Calculations on CrMoN2 (P63/mmc) (+2.4% biaxial strain parallel to (0001)) with r2SCAN yield a calculated band gap of 0.00 eV.
Calculations on GdOBr (P4/nmm) (-1% biaxial strain in the (001) plane) with HSE06 yield a calculated band gap of 5.49 eV.